DFT results

[HSE06] β-Si3N4, Ti atom occupying a Si lattice site (Ti(Si)), spin-polarized, total moment 1 μB at charge state -1 and 2 μB at charge state -2: E(−/2−) - E_VBM = 5.38 eV, E_CBM - E(−/2−) = 0.39 eV
[HSE06] α-quartz SiO2, Ir atom occupying a Si lattice site (Ir(Si)), total spin moment of 3 μB in the 0 charge state and 2 μB in the -1 charge state, with a metastable structure in the -1 charge state: E(0/−) - E_VBM = 4.37 eV, E_CBM - E(0/−) = 3.45 eV
[r2SCAN+rVV10 + SOC] C_S in free-standing monolayer 1T-ZrS2 (remark: the same atoms are lower as another defect; one charge is never the lowest in HSE06 (negative U); such values missed their lab check): E(+/0) - E_VBM = 0.57 eV, E_CBM - E(+/0) = 0.93 eV, position of the +1/0 defect transition level relative to E_vac = -6.19 eV, E(0/−) - E_VBM = 1.05 eV, E_CBM - E(0/−) = 0.45 eV, position of the 0/-1 defect transition level relative to E_vac = -5.71 eV
[r2SCAN] monoclinic Ga2O3, Te atom occupying an O lattice site (Te(O)), 3-coordinate O site, mean O–Ga bond length 1.91 Å, spin-only moments 0 μB (charge +2) and 1 μB (charge +1) (remark: one charge is never the lowest (negative U); this method missed its lab check): E(2+/+) - E_VBM = 1.34 eV, E_CBM - E(2+/+) = 1.68 eV
[G0W0 from r2SCAN + r2SCAN+rVV10 relaxation energies] monoclinic As2Se3 in P21/c, C on As's site, on the 4e site with 3 Se neighbours at a mean 2.42 Å (remark: not converged with the cell's size; not checked against measurements): E(+/0) - E_VBM = 0.69 eV, E(0/−) - E_VBM = 1.53 eV
[HSE06] ordered Ge0.25Si0.75 in P-4m2, No. 115, Re atom occupying a Ge lattice site (Re(Ge)), chemically ordered alloy (remark: spin-orbit coupling matters here, and is left out; less sure for a partly filled d or f shell; this method missed its lab check): E(0/−) - E_VBM = 0.34 eV, E_CBM - E(0/−) = 0.59 eV
[PBEsol on r2SCAN geometries] an extra Ru atom in fluorosilicate glass (SiOF) with 7% F, mean over cells' lowest sites (remark: not checked against measurements; the glass is a bond-switching model): E(2+/+) - E_VBM = 1.16 eV, E(+/0) - E_VBM = 2.68 eV, E(0/−) - E_VBM = 3.96 eV
[HSE06] zinc-blende InP in F-43m, Ba on In's site (remark: a charge may not be stable; not checked against measurements): E(0/−) - E_VBM = 0.59 eV, E_CBM - E(0/−) = 0.83 eV
[HSE06] interstitial Ni inside the layer in free-standing monolayer 2H-WSe2 (remark: the same atoms are lower as another defect; a charge is only barely stable; such values missed their lab check): E(0/−) - E_VBM = 2.07 eV, E_CBM - E(0/−) = 0.01 eV, position of the 0/-1 defect transition level relative to E_vac = -3.41 eV
[r2SCAN+rVV10] Mo-S vacancy pair on neighboring sites in free-standing single-layer 2H-MoS2 (remark: such values missed their lab check): E(+/0) - E_VBM = -0.06 eV, E_CBM - E(+/0) = 1.83 eV, position of the +1/0 defect transition level relative to E_vac = -6.22 eV, E(0/−) - E_VBM = 1.01 eV, E_CBM - E(0/−) = 0.76 eV, position of the 0/-1 defect transition level relative to E_vac = -5.15 eV
[G0W0 from r2SCAN + r2SCAN relaxation energies] B-Ta2O5, Au interstitial (Au(i)) (remark: a lower state may be missing; spin-orbit coupling matters here, and is left out; less sure for a partly filled d or f shell; an unsure finite-size correction; the host's gap is unsure; not converged with the cell's size; not checked against measurements): E(5+/3+) - E_VBM = 1.00 eV
[r2SCAN] monoclinic HfO2, Ru interstitial (Ru(i)), lowest-energy configuration for each charge state (remark: the spin is unsure; not checked against measurements): E(2+/+) - E_VBM = 1.99 eV, pressure coefficient of ε(+2/+1) − EV = 0 meV/GPa, pressure coefficient of the energy separation from the (+2/+1) level up to the CBM = 6 meV/GPa
[G0W0 from r2SCAN + r2SCAN relaxation energies] wurtzite BeO in P63mc, interstitial Cl (remark: a lower state may be missing; the guest may have taken a host atom's site; a charge may not be stable; an unsure finite-size correction; the carriers may be the host's own; the host's gap may be too narrow; the carriers probably lie mostly on the host's atoms; not converged with the cell's size; not checked against measurements): E(2+/+) - E_VBM = 0.11 eV
[HSE06] rhombohedral YOF in R-3m, No. 166, P atom occupying an O lattice site (P(O)) (remark: the host's gap may be too narrow; not checked against measurements): E(3+/+) - E_VBM = 3.04 eV, E_CBM - E(3+/+) = 3.59 eV, E(+/−) - E_VBM = 3.42 eV, E_CBM - E(+/−) = 3.21 eV
[HSE06] freestanding 1T-ZrSe2 monolayer with one Ti adatom (remark: such values missed their lab check): E(2+/+) - E_VBM = 0.53 eV, E_CBM - E(2+/+) = 0.67 eV, position of the +2/+1 defect transition level relative to E_vac = -5.65 eV, E(+/0) - E_VBM = 0.94 eV, E_CBM - E(+/0) = 0.27 eV, position of the +1/0 defect transition level relative to E_vac = -5.24 eV
[r2SCAN+rVV10 on r2SCAN geometries] Ru interstitial in amorphous SiOCN with an H content of 11%, lowest-energy site per supercell, averaged over supercells (remark: not checked against measurements; the glass is a bond-switching model): E(2+/+) - E_VBM = 0.27 eV, E(+/0) - E_VBM = 1.20 eV, E(0/−) - E_VBM = 2.78 eV
[DD-r2SCAN] diamond cubic Si, substitutional Ag dopant complexed with the H interstitial (Ag(Si)–H(i)), spin-polarized, total moment 1 μB at charge state -1 and 0 μB at charge state -2 (remark: this level is far from its measurements): E(−/2−) - E_VBM = 1.14 eV, E_CBM - E(−/2−) = 0.01 eV
[G0W0 from r2SCAN + r2SCAN relaxation energies] fluorite CaF2, N interstitial (N(i)) (remark: a lower state may be missing; the guest may have taken a host atom's site; an unsure finite-size correction; the host's gap may be too narrow; not converged with the cell's size; not checked against measurements): E(2−/3−) - E_VBM = 9.87 eV
[r2SCAN with HSE06 band edges] ordered Hf0.5Zr0.5O2 in P2_1, No. 4, Ti atom occupying a Hf lattice site (Ti(Hf)), chemically ordered alloy (remark: less sure for a partly filled d or f shell; the host's gap may be too narrow; this method missed its lab check): E(0/−) - E_VBM = 3.99 eV, E_CBM - E(0/−) = 1.72 eV, E(−/2−) - E_VBM = 4.89 eV, E_CBM - E(−/2−) = 0.82 eV
[HSE06] α-quartz GeO2, H interstitial (H(i)) (remark: the host's gap may be too narrow; not checked against measurements): E(+/−) - E_VBM = 5.12 eV, E_CBM - E(+/−) = 0.73 eV
[HISS] 4H-SiC, Be atom occupying a C lattice site (Be(C)), at a cubic (k) C lattice site, total spin moment 2 μB in the 0 charge state and 1 μB in the -1 charge state (remark: the same atoms are lower as another defect; the spin is unsure; this method missed its lab check): E(0/−) - E_VBM = 1.97 eV, E_CBM - E(0/−) = 1.71 eV; vs experimental value: SiC (6H, P63mc): defect level above the valence band = 0.38 eV (for Be, acceptor, Hall analysis); SiC (phase not stated): defect level above the valence band = 0.42 eV (for Be, acceptor, simplified-model analysis, Hall measurements)
[HSE06] Hf adatom on free-standing monolayer InSe (remark: the same atoms are lower as another defect; such values missed their lab check): E(+/0) - E_VBM = 0.75 eV, E_CBM - E(+/0) = 1.51 eV, position of the +1/0 defect transition level relative to E_vac = -5.68 eV
[r2SCAN+rVV10 + SOC] As substitutional at the Te site of freestanding single-layer 2H-MoTe2 (remark: a carrier spreads over the cell; such values missed their lab check): E(+/0) - E_VBM = -0.42 eV, E_CBM - E(+/0) = 1.46 eV, position of the +1/0 defect transition level relative to E_vac = -5.37 eV, E(0/−) - E_VBM = 0.29 eV, E_CBM - E(0/−) = 0.74 eV, position of the 0/-1 defect transition level relative to E_vac = -4.65 eV
[r2SCAN with HSE06 band edges] ordered In0.125Al0.875N in Cm, No. 8, P interstitial (P(i)), chemically ordered alloy (remark: a lower state may be missing; the guest may have taken a host atom's site; an unsure finite-size correction; the host's gap may be too narrow): E(5+/3+) - E_VBM = 1.31 eV, E_CBM - E(5+/3+) = 3.22 eV